revTPSS run on Y3C (space group R-3m) (remark: doubtful: it includes the strain energy of another functional's geometry) finished: formation energy = -0.3 eV per atom
rVV10 run on Co1 Ir4 Pt3 Sr8 (space group R3m) (remark: doubtful: it includes the strain energy of another functional's geometry) finished: formation energy = -0.4 eV per atom